First-principles data

* a-Si₃N₄ surface bearing 4.3 NH₂ groups and 4.3 NH groups per nm², reaction N-H* + SiMe2(tBu)(NMe2) → N-SiMe2(tBu)* + HNMe2 (SiMe2(tBu)(NMe2) = (tert-butyl)(dimethylamino)dimethylsilane), A = 1.16 nm², P = 10 Pa: transition-state theory on optB88-vdW//r2SCAN+rVV10 (remark: r2SCAN+rVV10 missed its lab check on sticking probabilities; its edge-sharing tetrahedra may be unusually reactive; one patch of a glass that a learned potential made; the slab has a lower form) Arrhenius activation energy of the reaction from the adsorbed state at 250 °C 1.56 eV, log10 of the first-order rate constant for reaction of the adsorbed species, in s⁻¹, at 250 °C -3.9, lg(k_rev/s⁻¹), T = 250 °C -5.6, log10 of the reactive sticking coefficient at 250 °C -15.2
* amorphous MoO₃ with an OH density of 4.1 nm⁻², as a model of native Mo oxide, reaction O-H* + MoO2Cl2 → O-MoO2Cl* + HCl at a full inhibitor layer of aniline (bound by aniline + OH* → C6H6N* + H2O; 2.7 per nm²), less one molecule per cell,, A = 1.46 nm², P = 10 Pa: transition-state theory on HSE06-D3(BJ)//r2SCAN+rVV10 (remark: not checked against measurements; a structure isn't fully relaxed; from a constrained structure, not a true saddle; one patch of a glass that a learned potential made; with estimated vibrations) Arrhenius activation energy of the reaction from the adsorbed state at 400 °C 1.13 eV, log10 of the first-order rate constant for reaction of the adsorbed species, in s⁻¹, at 400 °C 4.8, lg(k_rev/s⁻¹), T = 400 °C 8.5
* bare TiN(100), reaction GaMe3 → GaMe2* + Me* (GaMe3 = trimethylgallium), 1.16 nm² cell, gas at 10 Pa: transition-state theory on r2SCAN+rVV10 (remark: this method missed its lab check on sticking probabilities; the saddle may be that of another motion; with estimated vibrations) Arrhenius activation energy of the reaction from the adsorbed state at 250 °C 1.36 eV, base-10 logarithm of the Arrhenius A factor for reaction from the adsorbed precursor state in s⁻¹ at 250 °C 13.4, log10 of the first-order rate constant for reaction of the adsorbed species, in s⁻¹, at 250 °C 0.3, lg(k_rev/s⁻¹), T = 250 °C 5.9, log₁₀ of the forward reaction rate per surface site (s⁻¹) at 250 °C, back reaction ignored -0.2
* bare Mo(110) surface, reaction MoCl5 → MoCl4* + Cl* at a full inhibitor layer of butanoic acid (bound by nPrCOOH → C4H7O* + O* + ½ H2; 3.9 per nm²), A = 1.54 nm², P = 10 Pa: transition-state theory on r2SCAN+rVV10 (remark: not checked against measurements; from a constrained structure, not a true saddle; the adsorbed precursor is ionized, so this holds only at about one per cell; the inhibitors move aside, over an unknown barrier; the top may be a constrained point on the way into the layer; with estimated vibrations) Arrhenius activation energy of the reaction from the adsorbed state at 400 °C 0.04 eV, base-10 logarithm of the Arrhenius A factor for reaction from the adsorbed precursor state in s⁻¹ at 400 °C 12.4, log10 of the first-order rate constant for reaction of the adsorbed species, in s⁻¹, at 400 °C 12.0, log₁₀ of the forward reaction rate per surface site (s⁻¹) at 400 °C, back reaction ignored 4.1